Within r²SCAN, Al3Zr2 [Fdd2] is found to have a mean interband ε2 from 800 to 2500 nm of 27.

Ag4LaCa2Sr [R-3m] was studied in r²SCAN, where its mean interband ε2 from 800 to 2500 nm equals 23.